Calculated properties

Task: estimate the r2SCAN+rVV10//rev-vdW-DF2 result for the elementary step H<sub>2</sub>O* ⟶ OH* + H* on a Ru(10-15) surface precovered with 2,4-dimethylpentadienyl (C7H11) at 1.2 nm⁻² (1.69 nm² cell, dmpd: 2,4-dimethylpentadienyl) (remark: the same calculation in rev-vdW-DF2 missed its lab check on clean surfaces' barriers; the clean surface's cell may differ in width).
Answer: coverage-induced shift of the transition-state energy from its clean-surface value, both relative to the gas phase 0.11 eV

Task: estimate the PBEsol ΔSCF on r2SCAN+rVV10 geometries result for an N atom (bonded to 2 N, and to Hf of the surface) of intact adsorbed benzotriazole on fluorinated monoclinic HfO2(-111), with 18.3 F per nm² (coverage 0.76 per nm²) (remark: not checked against measurements; the surface is metastable, as it has a lower form; a bond of the surface opens).
Answer: core-level N 1s binding-energy shift (relative to N bonded to 2 N in gaseous benzotriazole) 1.76 eV

Q: What does r2SCAN ΔSCF on r2SCAN+rVV10 geometries give for a Si atom (in SiH2; bonded to 2 H, and to 2 N of the surface) of reacted SiH2I2 (split into SiH2 (on N) and 2 × I (with no bond to the surface)) on TiN(111) with a complete NH monolayer at the would-be N positions (coverage 1.08 per nm²) (remark: not checked against measurements; an idealized termination; other products may be lower)?
A: The E<sub>B</sub>(Si 2p3/2) + Φ(adsorbate-free surface) − E<sub>B</sub>(Si 2p3/2, Si bonded to 2 H and 2 I in SiH<sub>2</sub>I<sub>2</sub> gas) is -4.70 eV, the Si 2p3/2 initial-state CLS (vs. Si bonded to 2 H and 2 I in gas-phase SiH<sub>2</sub>I<sub>2</sub>, adsorbate-free surface work function added) is -2.97 eV and the final-state (screening) part of the Si 2p3/2 shift (relative to Si bonded to 2 H and 2 I in gaseous SiH2I2, after adding the adsorbate-free surface's work function) is -1.73 eV.

Q: What does r2SCAN+rVV10//rev-vdW-DF2 give for *SiHF<sub>3</sub> → *SiHF<sub>2</sub> + *F over Rh(100) (remark: the same calculation in rev-vdW-DF2 missed its lab check; it probably has a faster way to split; DFT didn't follow the whole path)?
A: The barrier height from the adsorbed reactant to the transition state is 0.63 eV and the saddle-point energy with respect to the gaseous reactant is 0.29 eV.

Q: What does PBEsol on HSE06 geometries give for the F<sub>O</sub>–Ca<sub>Ga</sub> complex in β-gallium oxide (charge +1, spin 1/2, on the O site with 3 Ga at a mean 1.91 Å and the Ga site with 6 O at a mean 2.00 Å, about C1 symmetry, nucleus: Ga with 4 O at 1.80 to 1.90 Å, 1.9 Å from the atom with the most spin) (remark: the isotropic part lacks core polarization)?
A: The ⁶⁹Ga isotropic hyperfine coupling is -55.5 MHz and the b(⁶⁹Ga) (axial hf term, A∥ = a + 2b) is 1.68 MHz.

Task: estimate the BEEF-vdW on rev-vdW-DF2 geometries result for an ordered monolayer of the sulfonic acid C18H38O3S (R-SO3H → RSO3* + H*, R = octadecyl, H* on a surface anion) on bare tetragonal SrTiO3(001), SrO-ended (4.95 molecules per nm², 3 per cell) (remark: this kind of calculation missed its lab check; such changes were mostly too negative).
Answer: surface-dipole contribution to the work function change on coating (vacuum-level step, no band bending) 2.12 eV

Task: estimate the optB88-vdW//rev-vdW-DF2 result for HF on the Si-terminated tetragonal WSi<sub>2</sub>(112) surface at an initial F coverage of 14.5 atoms/nm² (1.24 nm² cell) (remark: the same calculation in rev-vdW-DF2 missed its lab check on clean surfaces; the surface itself rearranges; the layer rearranges into a lower form than its reference; the layer has a lower arrangement that the search missed; may include a further rebuilding of the surface).
Answer: energy of adsorption (negative = exothermic) -0.37 eV and shift in adsorption energy vs. the clean surface (positive if weaker) -0.09 eV

Q: What does r2SCAN give for an O atom (bonded to 2 Ga and 1 Zn; 3.98 Å from the defect) at an O vacancy (charge 0; the missing O was bonded to 3 Ga; nearest metals Ga at 1.5 Å, Ga at 1.6 Å, Ga at 2.2 Å, Ga at 3.1 Å and Zn at 3.5 Å) in amorphous Ga-Zn oxide (Ga:Zn = 5:1) (remark: such values missed their lab check; a learned potential made the glass; the sign means little, as η is near 1)?
A: The ¹⁷O NMR quadrupolar coupling parameter C_Q is 4.38 MHz and the asymmetry parameter of the nuclear quadrupole interaction is 0.95.

Task: estimate the PBEsol ΔSCF on r2SCAN+rVV10 geometries result for a surface Ge atom (bonded to 3 Ge, and to O of the adsorbate; 0.7 Å below the adsorbate-free surface's top heavy atom) beside intact adsorbed EtCOOH on bare Ge(100), with buckled dimers (p(2×2)) (coverage 0.78 per nm²) (remark: a 3p hole stands in for the 3d one).
Answer: Ge 3d5/2 binding energy (referenced to the vacuum level of the adsorbate-free surface, calibrated to one measured line) 34.29 eV and E<sub>B</sub>(Ge 3d5/2) − E<sub>B</sub>(substrate Ge 3d5/2) 0.47 eV

Task: estimate the HSE06 on r2SCAN geometries result for an In atom (bonded to 5 O; 3.83 Å from the defect) at interstitial H (charge -1; as H on metal; nearest metals Ga at 1.6 Å, In at 2.9 Å, In at 3.1 Å, Zn at 3.2 Å and In at 3.3 Å) in In-Ga-Zn oxide (amorphous, 10:1:1 metal atomic ratio) (remark: such values missed their lab check, which had only other elements; a learned potential made the glass; the structure isn't a minimum in HSE06; usually not the lowest form at this charge; the sign means little, as η is near 1).
Answer: nuclear quadrupole interaction constant C_Q(¹¹⁵In) -95 MHz

Task: estimate the rev-vdW-DF2 result for Os/α-Al<sub>2</sub>O<sub>3</sub>(0001) (single adatom, clean surface) (remark: the same calculation in r2SCAN+rVV10 missed its lab check on metal adatoms).
Answer: E<sub>b</sub> of the adatom relative to the free atom (negative = bound) -1.946 eV

Q: What does harmonic transition-state theory on rev-vdW-DF2 give for the reaction Si2Cl6* → SiCl2SiCl3* + Cl* on Si-terminated CoSi2(111) precovered with 3.4 acac per nm² (1.49 nm² cell, acac: acetylacetonate) (remark: this method missed its lab check on clean surfaces' barriers; the surface itself rearranges; the layer rearranges into a lower form than its reference; the layer has a lower arrangement that the search missed; counts from the reactant's rearranged layer; the top may be too high, as its layer is in a higher form than the reactant's; the barrier may be too low, as DFT didn't follow the whole path; may be too fast, as any rise to the separated fragments isn't counted)?
A: The log10 of the forward rate constant in s⁻¹ at 200 °C is 2.4, the log10 of the forward rate constant in s⁻¹ at 300 °C is 4.3 and the log10 of the forward rate constant in s⁻¹ at 400 °C is 5.6.

Task: estimate the r2SCAN result for an unsupported (110) film with a thickness of 1.75 nm, made of hafnium nitride (HfN) (space group #225) (11 atomic layers, 300 K, current along [1-10]) (remark: not checked against measurements; magnetic here, unlike the bulk, perhaps spuriously).
Answer: width-normalised Sharvin conductance G<sub>Sh</sub>/W 18.8 G₀/nm, specific ballistic conductance G<sub>b</sub>/A 0.831 ×10¹⁵ S/m², conductance per unit cross section relative to bulk in the ballistic limit 0.719, σ/σ<sub>bulk</sub> in the constant relaxation time approximation with τ = τ<sub>bulk</sub> 0.514 and relative contribution of the majority spin channel to the total ballistic conductance 52 %

Q: What does HSE06 ΔSCF on r2SCAN geometries give for an In atom (with a share of the trapped electrons; neighbours O at 2.09, 2.12, 2.27 and 2.38 Å; nearest metal In at 3.05 Å; 1.94 Å from the defect) at an O vacancy holding one H (charge -1; as H on metal; the missing O was bonded to 4 In; nearest metals In at 1.9 Å, In at 2.2 Å, In at 2.4 Å, In at 2.4 Å and In at 3.4 Å) in amorphous-phase In<sub>2</sub>O<sub>3</sub> (remark: not checked against measurements; a learned potential made the glass; it may ionize in a larger cell; metals trap two of the electrons, and in HSE06 such forms are almost never as stable as charge +1; includes a lasting rearrangement of the glass; without the cell's charged background, about 0.2 eV higher per unit of positive charge)?
A: The ΔBE(In 3d) relative to the In mean in the defect-free film is -0.84 eV.

Q: What does HSE06 give for Al_Zr near the a-ZrO<sub>2</sub>/a-Al<sub>2</sub>O<sub>3</sub> interface (1.3 Å into the amorphous ZrO2 from interface 1, at a site bonded to 7 O) (remark: one site in one model; this method missed its lab check)?
A: The isotropic hyperfine coupling constant A<sub>iso</sub> of the 17O nucleus with the most spin density, charge state 0 is -106.0 MHz.

Q: What does HSE06 on r2SCAN geometries give for an O atom (neighbours Zn at 1.95 Å (which has 5 O), In at 2.04 Å (5 O), In at 2.10 Å (4 O); 2.86 Å from the defect) at an O vacancy holding one H (charge 0; as H on metal; the missing O was bonded to 2 In and 1 Zn; nearest metals Zn at 1.8 Å, In at 2.2 Å, In at 2.3 Å, Zn at 2.9 Å and Ga at 3.5 Å) in In-Ga-Zn oxide (amorphous, 2:1:2 metal atomic ratio) (remark: a learned potential made the glass; it may ionize in a larger cell; this form is never the stable one in HSE06)?
A: The s contribution to the local spin moment in the PAW sphere is 0.008 electrons and the on-site p spin magnetisation within the PAW radius is 0.077 electrons.

Task: estimate the PBE0-D3(BJ)//ωB97X-D3(BJ) result for the reactant complex of the gas-phase abstraction Al(CH3CH(CH3)O)(CH3)2 + F → Al(CH3C(CH3)O)(CH3)2 + HF (doublet) (remark: not checked against measurements).
Answer: 298 K enthalpy referenced to the isolated reactants -339.8 kJ/mol

Q: What does r2SCAN give for an O atom (bonded to 3 In and 1 Zn; 3.14 Å from the defect) at an O vacancy with one H 3.0 Å away (charge -1; as H on metal; the missing O was bonded to 1 In, 1 Ga and 1 Zn; the metals nearest to the vacant site are Zn at 1.6 Å, In at 2.0 Å, Ga at 2.5 Å, Zn at 3.1 Å and Zn at 3.5 Å) in a-InGaZnO<sub>4</sub> (cooling rate 270 K/ps) (remark: such values missed their lab check; a learned potential made the glass; it may ionize in a larger cell; metals trap two of the electrons, and in HSE06 such forms are almost never as stable as charge +1; includes a lasting rearrangement of the glass)?
A: The ¹⁷O NMR quadrupolar coupling parameter C_Q is 1.29 MHz and the asymmetry parameter of the nuclear quadrupole interaction is 0.18.

Task: estimate the PBEsol result for Ta<sub>60</sub>C<sub>15</sub>N<sub>25</sub> in amorphous form (melt-quenched) (remark: a learned potential made the glass).
Answer: typical C–C NN distance 3.09 angstrom, typical distance from C to its nearest N neighbor 2.87 angstrom, typical distance from C to its nearest Ta neighbor 2.12 angstrom, typical N–N NN distance 2.72 angstrom, typical distance from N to its nearest Ta neighbor 2.06 angstrom and typical Ta–Ta NN distance 2.80 angstrom

Q: What does r2SCAN with HSE06 band edges give for the Re<sub>Ga</sub> defect in zincblende gallium phosphide (space group #216) (remark: spin-orbit coupling matters here, and is left out; less sure for a partly filled d or f shell)?
A: The (+/0) defect level above the top of the valence band is 0.39 eV, the (+/0) defect level below the bottom of the conduction band is 1.87 eV, the (0/-) defect level above the top of the valence band is 1.73 eV and the (0/-) defect level below the bottom of the conduction band is 0.53 eV.

Task: estimate the HSE06-D3(BJ)//r2SCAN+rVV10 result for the ligand transfer F* + Si(CH3)4 → CH3* + SiF(CH3)3, which hands CH3 to a top Ga atom (originally bonded to 3 N and 3 F) on GaN(0001):F (3 F per 4 top Ga) (1.40 nm² cell) (remark: r2SCAN+rVV10 missed its lab check on barriers; a higher saddle may lie on the way; the polar slab has an unscreened field).
Answer: forward activation barrier starting from the adsorbed reactant 0.61 eV, energy of the TS referenced to the separated reactants -0.83 eV and E<sub>TS</sub> − E<sub>products</sub>(ads) 1.15 eV

Task: estimate the r2SCAN result for B on C's site next to Cl on C's site in 4H-SiC (space group P63mc) (4H polytype, charge -2, on the C site with 4 Si at 1.88 to 1.90 Å and the C site with 4 Si at 1.89 Å, atom: Cl with 4 Si at 2.17 to 2.62 Å, part of the defect).
Answer: ground-state q<sub>Bader</sub>(Cl) -0.89 e

Task: estimate the HSE06 result for In on Si's site next to Te on Si's site in diamond cubic Si (space group Fd-3m) (in its lowest form at each charge) (remark: a charge isn't stable at this strain).
Answer: change in defect formation energy at -2% biaxial strain in the (001) plane, most favorable orientation, charge state 0 300 meV and change in defect formation energy at +2% biaxial strain in the (001) plane, most favorable orientation, charge state 0 -405 meV

Q: What does DLPNO-CCSD(T)/CBS//B3LYP-D4 plus ωB97M-V/SMD solvation give for the cleavage of the Ga–As bond by HBr in water for the Ga(OH)<sub>2</sub>(H<sub>2</sub>O)-AsH<sub>2</sub> cluster model of GaAs (3 further explicit waters, etchant at 1 mol/L, its parts already together, a path on which the metal first binds the new group) (remark: this method missed its lab check; includes the metal's uptake of water; the metal may hold too few waters)?
A: The relative free energy of the bond-intact second intermediate bearing a new non-aqua ligand on the metal (25 °C, sum of isolated reactants set to zero) is -5.1 kJ/mol.